First-principles data

Compound	Space group	Case	Functional	Remark	Result
As1 Ga3 P2	P-3m1, no. 164	on the lattice of In3P2As	r2SCAN+D3(BJ)	-	theoretical band gap 0.00 eV
tin antimonide	P4/mmm, no. 123	+1.5% uniaxial strain along [110]	r²SCAN	-	density of states within about 0.2 eV of the Fermi level 0.511 states/eV per atom; energy relative to the unstrained cell 0.335 meV/atom; uniaxial stress, positive in tension 0.332 GPa
PdTl2Si2	P-3m1	-	PET-OMAD-S (machine-learned potential)	-	shear modulus (Hill average) 10.57 GPa; Young's modulus (Hill average) 29.85 GPa; elastic constant C11 77.65 GPa; elastic constant C12 34.70 GPa; elastic constant C13 48.51 GPa; elastic constant C33 99.47 GPa
TiCl4	P2/c	-	HSE	-	theoretical smallest direct gap 3.743 eV
Hf1 S4 Sn1	P-3m1, no. 164	-0.5% uniaxial strain along [11-20]	PBE+D3(BJ)	-	mean transverse strain 0.105 %
In1 P1 Pt2	Pmn2_1, no. 31	+1% uniaxial strain along [001]	DFT-LDA	-	density of states within about 0.2 eV of the Fermi level 0.304 states/eV per atom
SnPbO2	P4mm	-4.5% biaxial strain in the (001) plane, other dimensions held	HSE	doubtful: so small a gap may close between the k-points	theoretical band gap 0.09 eV
Fe5 Ni1 O8	R-3m, no. 166	-1.5% biaxial strain in the (10-10) plane	GGA-PBE	not the ground state; doubtful	volume 9.7 Å³ per atom